## Hf6GaSb2(10-10) surface (P-62m, hexagonal), slab thickness = 19.4 Å
r2SCAN+D3(BJ)-ATM results
γ_surf: 1.93 J m⁻²

## RbK2TeH (P4/mmm, tetragonal), I atom occupying a Te lattice site, 1-in-8 replacement
r2SCAN results
remark: doubtful
M_tot per cell: 0.250 μ_B
maximum local spin moment: 0.013 μ_B

## YAlSi, slab cut parallel to the (110) plane, thickness: approx. 7 Å, indexing: ordered cell, substitution: In for outermost Al
PBEsol results
avg. NN distance rNN: 2.603 Å
thickness excluding van der Waals radii: 6.322 Å
shortest interatomic distance between a substituted site and the remainder of the film: 2.616 Å

## BaSbSe2F (P21/c, monoclinic), nanosheet, N = 2 layers
r2SCAN+D3(BJ) results
avg. NN distance rNN: 2.595 Å
thickness excluding van der Waals radii: 25.20 Å
mean spacing of neighbouring layers: 14.32 Å

## Ba2Rh(100) surface (P42/mnm, tetragonal), slab thickness = 10.7 Å
r2SCAN+SOC results
work function: 2.15 eV

## InMnGaF6(11-20) surface (P312, trigonal), slab thickness = 10.9 Å
HSE06 results
ionization energy: 7.09 eV

## Sr3In11 (C2/m), K substituting for Sr (12-fold site), 1 in 6
MACE-MPA-0 (machine-learned potential) results
substitution energy E_sub: 0.92 eV

## CdHgSSe (Cm, monoclinic)
Stillinger-Weber (force field) results
cell volume per atom: 26.4 Å3/atom

## Mg5CuZn4 (P4/mmm, tetragonal), neutral O interstitial defect, supercell of 40 atoms
r2SCAN results
DOS within ~0.4 eV of EF: 0.275 states/eV per atom

## MoMnF5 (C2/c, monoclinic), neutral missing F atom (site 2 of 3), supercell of 28 atoms
r2SCAN results
M_tot per cell: 7.001 μ_B
maximum local spin moment: 4.597 μ_B

## CuPtSb (Cmce), (110) surface, 9.8 Å film
optPBE-vdW results
remark: doubtful: it includes the strain energy of another functional's geometry
γ_surf: 1.03 J m⁻²

## AgCdInSe3 (Cm, monoclinic), Na atom occupying a Cd lattice site, 1-in-6 replacement
HSE06 results
substitution energy E_sub: 0.44 eV

## YSiO(11-20) surface (R-3m, rhombohedral), slab thickness = 9.4 Å
EV93 results
calculated band gap: 0.00 eV

## Hf6Nb6SnSi3 (R-3)
PBEsol results
DOS within ~0.4 eV of EF: 0.989 states/eV per atom
formation energy referenced to the R-3 phases of Hf3Nb3Si2 and Hf3Nb3Sn2: -0.205 meV/atom

## Cu2SiTe4 (I-42m, tetragonal), neutral missing Cu atom, 35-atom supercell, referenced to the pure elements
r2SCAN+SOC results
remark: doubtful: it includes the strain energy of another functional's geometry
defect formation energy: 0.91 eV

## GaGe2Bi (I-42d, tetragonal)
r2SCAN+SOC results
cell volume per atom: 27.6 Å3/atom

## CuIn4MnSe8 (R3m, rhombohedral), neutral missing In atom (4-fold site), supercell of 28 atoms
HSE12s results
M_tot per cell: 5.003 μ_B
maximum local spin moment: 4.238 μ_B

## NaBiHf2O6 (C2/m)
HISS results
calculated largest Eg near the Fermi energy: 4.754 eV
calculated gap between the highest occupied and lowest unoccupied levels: 4.754 eV

## Pd2Ni3PtSi4 (Amm2, orthorhombic)
PBEsol results
DOS within ~0.4 eV of EF: 0.191 states/eV per atom
VRH shear modulus G: 59.50 GPa
VRH-averaged elastic modulus E: 162.8 GPa
ω_max(Γ) of the simulation cell: 427.3 1/cm
formation energy referenced to the P4/mbm phases of PdNi2Si2 and PdPt2Si2: 18.99 meV/atom
isotropic Poisson ratio (VRH): 0.368

## ScIn2AlN4 (R3m), (11-20) surface, 6.3 Å film
r2SCAN results
electron affinity (EA): 4.59 eV

## La2Ru4Al3InB2 (I4mm, tetragonal)
PBEsol results
DOS within ~0.4 eV of EF: 0.408 states/eV per atom
formation energy referenced to the P4/mmm phases of LaRu2Al2B and LaRu2In2B: -1.929 meV/atom

## Ni2Cu(001) surface (I41/amd, tetragonal), slab thickness = 10.5 Å
r2SCAN+rVV10 results
remark: doubtful
spin polarization near the Fermi level: -74.28 %

## VTa4NbC6 (P3m1, trigonal)
LDA results
DOS within ~0.4 eV of EF: 0.368 states/eV per atom

## AlInBi4Se8 (P2/m, monoclinic)
MACE-MPA-0 (machine-learned potential) results
VRH shear modulus G: 13.08 GPa
VRH-averaged elastic modulus E: 33.06 GPa
ω_max(Γ) of the simulation cell: 251.8 1/cm
isotropic Poisson ratio (VRH): 0.264
speed of sound (longitudinal, polycrystalline): 2.447 km/s
speed of sound (shear waves, polycrystal): 1.387 km/s